DFT results

When Be<sub>2</sub>Ge<sub>2</sub>P<sub>3</sub>As (#5) is calculated with hybrid DFT (HSE06), the computed widest gap near the Fermi level is 1.509 eV and the computed gap between filled and empty levels is 1.509 eV. When Sr<sub>2</sub>In<sub>4</sub>O<sub>7</sub>N (#28) (middle dopant pair) is calculated with MS-B86bl (remark: doubtful: a label or description may not fit the structure that was computed), the computed widest gap near the Fermi level is 0.502 eV and the computed gap between filled and empty levels is 0.502 eV. We ran DSH on a neutral Se vacancy in Tl2SeBr6 (I4/m) (36-atom cell) and found that its computed widest gap near the Fermi level is 2.633 eV and its computed gap between filled and empty levels is 2.633 eV. We ran DFT (r2SCAN) on neutral V<sub>Se</sub> (site 2 of 5) in Pb<sub>7</sub>SSe<sub>5</sub>Te (#8) (42-atom supercell) and found that its computed widest gap near the Fermi level is 0.670 eV and its computed gap between filled and empty levels is 0.670 eV. When Ca<sub>Sc</sub> (next to 5 S and 1 Se) in Sc<sub>4</sub>S<sub>5</sub>Se (#12) (Ca doping level: 6.25%) is calculated with hybrid DFT (HSE06), the computed widest gap near the Fermi level is 0.734 eV and the computed gap between filled and empty levels is 0.000 eV. We ran hybrid DFT (HSE06) on Ge substituting for Ga (site 2 of 2) in InGaAl2Sb4 (Amm2) (1 in 4) and found that its computed widest gap near the Fermi level is 0.464 eV and its computed gap between filled and empty levels is 0.000 eV. When Se<sub>Te</sub> (next to 3 Hg and 1 Mg) in MgHg<sub>2</sub>STe<sub>2</sub> (#8) (1 in every 12 substituted) is calculated with hybrid DFT (HSE06), the computed widest gap near the Fermi level is 0.850 eV and the computed gap between filled and empty levels is 0.850 eV. We ran hybrid DFT (HSE06) on La<sub>V</sub> in scheelite-type YVO<sub>4</sub> (1 in every 4 substituted) (remark: doubtful) and found that its computed widest gap near the Fermi level is 2.409 eV. Experiment gives undoped YVO4 (I41/amd) a band gap of 3.7 eV (host lattice of activated phosphor).